First-principles data

Crystal & Space group & Theory & Result \\
\hline
GeSn2S3Se3 & R3, no. 146 & LDA & CBM effective mass 0.35 m₀ \\
Hf2Nb2CN3 & P4/mmm, no. 123 & r2SCAN & density of states N(E) averaged over approximately E_F ± 0.2 eV 0.409 states/eV per atom \\